Calculated properties

Calculations on the (Al_{Hf} + La_{Hf}) complex in ordered Hf0.5Zr0.5O2 in Pc (polar orthorhombic phase, Hf and Zr in alternate (001) planes, charge -1, spin 1/2, about C1 symmetry, nucleus: Hf with 7 O at 2.08 to 2.20 Å, 3.55 Å from the atom with the most spin) with PBEsol on HSE06 geometries (remark: this charge is never the stable one; the isotropic part lacks core polarization) yield an A_iso(¹⁷⁷Hf) of -11.4 MHz and a ¹⁷⁷Hf anisotropic hyperfine parameter b (A∥ = a + 2b) of 0.27 MHz.

Calculations on the point defect Ti_{Hf} in ferroelectric orthorhombic HfO2 (charge -2, spin 1, about C1 symmetry, nucleus: Hf with 7 O at 2.06 to 2.22 Å, 3.45 Å from the atom with the most spin) with DD-PBE0 on HSE06 geometries (remark: hardly checked against measurements for such a metal; the electron may be partly the host's own; the isotropic part lacks core polarization) yield an A_iso(¹⁷⁷Hf) of 4.01 MHz and a ¹⁷⁷Hf anisotropic hyperfine parameter b (A∥ = a + 2b) of -0.15 MHz.

With r2SCAN on HSE06 geometries, we obtain for F on O's site next to a vacancy of O in HfSiO4 in I41/amd (charge 0, spin 1/2, about Cs symmetry, nucleus: Hf with 6 O at 2.09 to 2.26 Å and 1 F at 2.27 Å, 3.05 Å from the atom with the most spin) (remark: hardly checked against measurements for such a metal; this charge is never the stable one; the orbital term is left out, and may be large; the isotropic part lacks core polarization) an A_iso(¹⁷⁷Hf) of 125 MHz and a ¹⁷⁷Hf anisotropic hyperfine parameter b (A∥ = a + 2b) of 7.99 MHz.

Calculations on the (Hf_{Al} + Va_{Al}) complex in AlN (charge -1, spin 1/2, about C1 symmetry, nucleus: Hf with 5 N at 1.93 to 2.54 Å, part of the defect, 4.3 Å from the atom with the most spin) with r2SCAN on HSE06 geometries (remark: the isotropic part lacks core polarization) yield an A_iso(¹⁷⁷Hf) of -0.27 MHz and a ¹⁷⁷Hf anisotropic hyperfine parameter b (A∥ = a + 2b) of 0.14 MHz.

Calculations on Hf on Ga's site next to Li on Ga's site in β-Ga2O3 in C2/m (charge +1, spin 1, on the Ga site with 4 O at a mean 1.84 Å and the Ga site with 6 O at a mean 2.00 Å, about C1 symmetry, nucleus: Hf with 6 O at 2.02 to 2.15 Å, part of the defect, 4.85 Å from the atom with the most spin) with r2SCAN on HSE06 geometries (remark: the isotropic part lacks core polarization) yield an A_iso(¹⁷⁷Hf) of -0.09 MHz and a ¹⁷⁷Hf anisotropic hyperfine parameter b (A∥ = a + 2b) of 0.02 MHz.

With DD-PBE0 on HSE06 geometries, we obtain for the (Ge_{Y} + Hf_{Y}) complex in cubic Y2O3 in Ia-3 (charge -1, spin 1/2, on the Y site with 6 O at a mean 2.28 Å and the Y site with 6 O at a mean 2.28 Å, about C1 symmetry, nucleus: Hf with 6 O at 1.97 to 2.22 Å, part of the defect, 3.86 Å from the atom with the most spin) (remark: the isotropic part lacks core polarization) an A_iso(¹⁷⁷Hf) of -0.80 MHz and a ¹⁷⁷Hf anisotropic hyperfine parameter b (A∥ = a + 2b) of 0.06 MHz.

Calculations on the (Hf_{Si} + Li_{i}) complex in α-quartz SiO2 (charge 0, spin 1/2, about C2 symmetry, nucleus: Hf with 4 O at 1.94 to 2.05 Å, part of the defect and with the most spin) with r2SCAN on HSE06 geometries (remark: hardly checked against measurements for such a metal; this charge is never the stable one; the orbital term is left out, and may be large; the isotropic part lacks core polarization) yield an A_iso(¹⁷⁷Hf) of 723 MHz and a ¹⁷⁷Hf anisotropic hyperfine parameter b (A∥ = a + 2b) of 7.61 MHz.